dehydroxylated α-quartz SiO2(0001) with a siloxane-bridge termination, band of the antisymmetric deformation of CH3 bonded to N (4 modes per cell) at the reacting site after the step SiMe3(NMe2) → SiMe3* + NMe2*, 1.4 nm² supercell | r2SCAN+rVV10 (remark: not checked against measurements; the product may have lower forms) | out-of-plane IR intensity per cell 11 km/mol